DFT (r2SCAN) run on tetragonal Ge2Hf2Ir in P4/mbm, no. 127 finished: DOS near E_F (about ±0.2 eV) = 0.414 states/eV per atom
r2SCAN+D3(BJ)-ATM run on rhombohedral tantalum(IV) sulfide (TaS2) in R3m, no. 160, at 6 GPa finished: DOS near E_F (about ±0.2 eV) = 0.714 states/eV per atom, mean carrier speed at the Fermi energy = 2.930 10⁵ m/s